DFT results

crystal  symmetry  case  method  remark  result
SrMgZnP₂ (strontium magnesium zinc phosphide)  P3m1, No. 156  -  LAK  -  net magnetic moment 0.00 μB per atom
Zn₅N₃ (zinc nitride)  C2/m, No. 12  -  r²SCAN  -  density 5.92 g/cm³; energy above competing phases 32 meV/atom; cohesive energy 2.71 eV/atom; states at Fermi level 0.08 per eV per atom
Cu₂Fe₃S₃ (copper iron sulfide)  I4̄m2, No. 119  -  r²SCAN  -  largest atomic moment 3.06 μB; magnetisation 0.96 T; size of the spin polarisation at Fermi level 100 %; lead of parallel spins over the best other order 33 meV per magnetic atom
sinhalite (MgAlBO₄)  -  -  DD-RSH-CAM  -  calculated band gap 10.56 eV
Nd₂PdGeRu₂O₁₂  P312, No. 149  -  r2SCAN+rVV10  4f levels left out  calculated band gap 1.06 eV
InSbO₄  P2/c, No. 13  spin-paired calculation  r²SCAN  -  formation energy -1.71 eV per atom
LaCo₂Cu₃ intermetallic  Cmmm, No. 65  -  r²SCAN  -  largest atomic moment 1.61 μB; magnetisation 0.00 T; size of the spin polarisation at Fermi level 0.00 %; lead of parallel spins over the best other order -43.4 meV per magnetic atom
BaThZr₂ON₄  P4/mmm, No. 123  -  r²SCAN  -  net magnetic moment 0.00 μB per atom
Y₂TiAl intermetallic  P3, No. 143  -  r²SCAN  -  formation energy -0.20 eV per atom
Sc₂SbTe₅  Pm, No. 6  -  r2SCAN+rVV10  -  density 5.65 g/cm³; energy above competing phases 26 meV/atom; cohesive energy 3.88 eV/atom
LiFeP2O7  Aem2  (010) surface  r2SCAN+U  -  ionization potential 5.34 eV
Co8(AsPO7)(P2O7)3  P1  -  r2SCAN+U  -  calculated band gap 3.52 eV